First-principles data

Formula, Symmetry, System, Theory, Result, experiment
orthorhombic ordered AlSe0.5S0.5(100) surface, "Pmn2_1, No. 31", 5.6 Å slab, LDA, ionization potential (IP) 5.19 eV, -
orthorhombic ordered Ge0.5Si0.5O2, "C222_1, No. 20", "neutral O vacancy (site 1 of 2), relative to the pure elements, supercell of 24 atoms", r2SCAN, E_form 4.24 eV, -
Li2MgMnPd4, R-3m, "In substituting for Pd (next to 4 Li, 1 Mg, 3 Mn and 6 Pd), 25% In", PBEsol, "near-Fermi-level density of states (DOS, window half-width ≈ 0.4 eV) 0.445 states/eV per atom; degree of spin polarisation around EF -17.71 %; net spin magnetization integrated over the cell 3.941 μB; highest spin magnetic moment among all atomic sites 3.603 μB", -
α-molybdic anhydride, -, "2D sheet, layer count 2", optB88-vdW, ionization potential (IP) 8.73 eV, MoO3 (Pnma): ionisation energy = 9.5 eV
Mg2ZnO3, P-3m1, "(10-10) surface, 7.8 Å film", HSE06, calculated band gap 1.17 eV, -
trigonal zinc silicon nitride (ZnSiN2), "P3m1, No. 156", "Al-on-Zn substitution, 1-in-9 replacement", LDA, cell parameter a 3.030 Å; lattice parameter c 5.125 Å; average distance from the dopant site to its 4 nearest neighbors 1.863 Å; atomic volume change ΔΩ/Ω0 -0.278 %, -
Ni2SiGe, Pmc21, -, PBEsol, cell parameter a 3.393 Å; unit cell dimension b 5.640 Å; lattice parameter c 5.226 Å; mass per unit volume 7.242 g/cm^3; mean nearest-neighbour (NN) spacing 2.294 Å; smallest interatomic separation 2.270 Å, -
tetragonal ordered Na0.5Li0.5Cl, "P4/mmm, No. 123", -, PBE, ω_max(Γ) of the simulation cell 231.4 cm^-1, -
orthorhombic Al6 As1 P2 Sb3, "Pmm2, No. 25", "neutral Al vacancy (site 1 of 6), 24 atoms per supercell", r2SCAN, average outward relaxation of the first-neighbor shell around the defect 0.075 Å; max. displacement of host atoms 0.123 Å, -
rhombohedral ordered InSe0.5S0.5, "R3m, No. 160", "2D sheet, layer count 3", PBE+D3(BJ), mean nearest-neighbour (NN) spacing 2.598 Å; out-of-plane distance between the outermost atoms 21.62 Å; mean layer spacing 8.173 Å, -
monoclinic Ge1 N4 Si1 Sn1, "Cm, No. 8", "Bi-on-Sn substitution, 1-in-4 replacement", PBE, cell parameter a 10.35 Å; unit cell dimension b 6.054 Å; lattice parameter c 6.007 Å; average distance from the dopant site to its 6 nearest neighbors 2.239 Å; atomic volume change ΔΩ/Ω0 2.618 %, -
orthorhombic chromium thiobromide (CrSBr), "Pmmn, No. 59", -, LDA, formation energy per atom -0.97 eV/atom, -
tetragonal Ge2 Th3(101) surface, "P4/mbm, No. 127", 7.3 Å slab, PET-OMat-S (machine-learned potential), surface energy γ 1.35 J/m2, -
B2 FeRh, Pm-3m, "(110) surface, 4.3 Å film", PBE, mean nearest-neighbour (NN) spacing 2.522 Å; slab thickness between the outermost nuclei 2.127 Å; smallest interatomic separation 2.522 Å, -
rhombohedral scandium orthoaluminate (ScAlO3), "R3c, No. 161", "neutral H at an interstitial site, relative to the pure elements, supercell of 70 atoms", r2SCAN, E_form 3.60 eV, -
α-platinic oxide, "P-3m1, No. 164", "2D sheet, layer count 4", PBEsol, E_vac − E_CBM 5.54 eV, -